DFT results

monoclinic Hf0.5Zr0.5O2, space group P21/c, with In on 12.5% and Nb on 12.5% of cation sites (zero external stress, random alloy modelled by one Hf12Zr12In4Nb4O64 SQS) was studied in DFT (LDA) (remark: not checked against measurements), where its computed VBM–CBM gap (counting any defect levels) equals 2.9 eV.
the (21-30)-plane 180° domain wall of wz-BeO (stepped IDB* (a kink each 2½ cells), propagating through movement of those kinks, under +4% c-plane biaxial strain) was studied in HSE06 on r2SCAN+rVV10 geometries (remark: not checked against measurements; small changes of the gap are unreliable), where its computed VBM–CBM gap (of a single domain, on the supercell's k-mesh) equals 8.8 eV, its computed VBM–CBM gap (with the walls, on the supercell's k-mesh) equals 8.7 eV, its upward shift of the valence band top from its single-domain position equals 0.05 eV and its conduction band offset relative to a single domain equals -0.03 eV.
Within HSE06 on r2SCAN+rVV10 geometries, Si-doped monoclinic ZrO2 (P21/c) with 6.25% of cation sites substituted (epitaxially strained to the (111) plane of the polar phase at +2% biaxial strain, in its own lowest-energy orientation, single Zr30Si2O64 SQS) (remark: not checked against measurements) is found to have a computed VBM–CBM gap (counting any defect levels) of 5.3 eV.
Within HSE06 on r2SCAN+rVV10 geometries, beryllium and hafnium co-doped AlN, rocksalt phase, at 16.7% and 16.7% of the cation sites, respectively (zero external stress, random alloy modelled by one Al32Be8Hf8N48 SQS) (remark: this method missed its lab check) is found to have a computed VBM–CBM gap (counting any defect levels) of 3.2 eV.
Ti-doped monoclinic Hf0.5Zr0.5O2 (P21/c) with 6.25% of cation sites substituted (epitaxially strained to the (001) plane of the polar phase at -2% biaxial strain, in its own lowest-energy orientation, single Hf15Zr15Ti2O64 SQS) was studied in DFT-PBEsol (remark: not checked against measurements), where its computed VBM–CBM gap (counting any defect levels) equals 3.1 eV.
Within HSE06 on r2SCAN+rVV10 geometries, Ga-doped, O-deficient anatase TiO2 (2 Ga_Ti + 1 V_O in 8 f.u.) (lowest-energy arrangement identified, zero stress, space group C2/m) (remark: not checked against measurements; the anatase cell is probably only metastable) is found to have a computed VBM–CBM gap of 4.2 eV.
the 180° (010) wall between ferroelectric domains of Pca21 orthorhombic Hf0.5Zr0.5O2 (with the tetragonal pattern reversed and the polar layers in register, which is locally Pbca, cations ordered in planes that alternate along c, at -1% biaxial strain across the polar axis) was studied in HSE06 on r2SCAN+rVV10 geometries (remark: not checked against measurements), where its computed VBM–CBM gap (of a single domain, on the supercell's k-mesh) equals 5.6 eV, its computed VBM–CBM gap (with the walls, on the supercell's k-mesh) equals 5.6 eV, its upward shift of the valence band top from its single-domain position equals -0.01 eV and its conduction band offset relative to a single domain equals -0.05 eV.
polar orthorhombic (Pca21) ZrO2 with Mg on 3.12% of the cation sites and compensating vacancies on 1.56% of the O sites (clamped to the polar phase's (001) plane at -3% biaxial strain, in its own lowest orientation, one quasi-random Zr31MgO63 cell) was studied in HSE06 on r2SCAN+rVV10 geometries (remark: not checked against measurements), where its computed VBM–CBM gap (counting any defect levels) equals 5.2 eV.
layered hexagonal (held flat) AlN with Er on 41.7% of the cation sites (stress-free, one quasi-random Al28Er20N48 cell) was studied in DFT-r2SCAN (remark: the same calculation in HSE06 missed its lab check; 4f levels left out), where its computed VBM–CBM gap (counting any defect levels) equals 1.7 eV.
Within DFT-PBEsol, monoclinic (P21/c) ZrO2 with In on 6.25% of the cation sites and compensating vacancies on 1.56% of the O sites (clamped to the polar phase's (111) plane at +2% biaxial strain, in its own lowest orientation, one quasi-random Zr30In2O63 cell) (remark: not checked against measurements) is found to have a computed VBM–CBM gap (counting any defect levels) of 3.3 eV.
the zinc-blende phase of GaN in which zinc substitutes for 4.17% of the cations and oxygen for 4.17% of the anions (zero external stress, random alloy modelled by one Ga46Zn2N46O2 SQS) was studied in DFT-r2SCAN (remark: the same calculation in HSE06 missed its lab check), where its computed VBM–CBM gap (counting any defect levels) equals 2.0 eV.
HfO2:Er (Pca2₁, 6.25% cation-site substitution, 1.56% of O sites vacant for charge balance) ((001) layer biaxially strained by -2%, one Hf30Er2O63 quasirandom cell, no configurational averaging) was studied in DFT (LDA) (remark: not checked against measurements; 4f levels left out), where its computed VBM–CBM gap (counting any defect levels) equals 3.3 eV.